Computed values

La₂GaAlO₆ (C2/m) by SevenNet-0 (machine-learned potential) → mean atomic volume 11.7 Å³ per atom